Simulation summary

r²SCAN predicts that SrAl2ZrO6 (C2/c, #15) has a net magnetic moment μ of 0.00 Bohr magnetons per atom.
r2SCAN+rVV10 predicts that ScB3S6 (P63/m, #176) has a net magnetic moment μ of 0.00 Bohr magnetons per atom.
r2SCAN+rVV10 predicts that SnVO3F (Pnma, #62) has a volume of 14.7 A^3/atom.
r2SCAN+rVV10 predicts that Ti5As2 (P21/m, #11) has an E_f of -0.84 eV atom⁻¹.
r²SCAN gives Mn2GeO4 (I-42d) a net magnetic moment μ of 0.00 Bohr magnetons per atom.
r²SCAN gives Ti4Fe3Rh4Sn4 (P-43m, #215) a calculated electronic band gap of 0.00 eV.
r²SCAN gives GdY3RuI5 (P1, #1) a shear modulus of elasticity of 14 GPa and an elastic modulus (E) of 33 GPa.
r2SCAN+rVV10 predicts that GaReI6 (P-1, #2) has an E_f of -0.28 eV atom⁻¹.
r2SCAN+rVV10 predicts that Zn2In2Se5 (Pm, #6) has a net magnetic moment μ of 0.00 Bohr magnetons per atom.
r²SCAN gives the (20-23) face of Ru2B3 (P63/mmc, #194) an E_surf of 3.01 J m⁻².
r2SCAN+rVV10 predicts that Bi2ZrSnS6 (R-3m, #166) has an E_f of -0.70 eV atom⁻¹.
r2SCAN+rVV10 gives CrFe3As3 (C2/m) (remark: the magnetic order is undecided) a net magnetic moment μ of 1.21 Bohr magnetons per atom.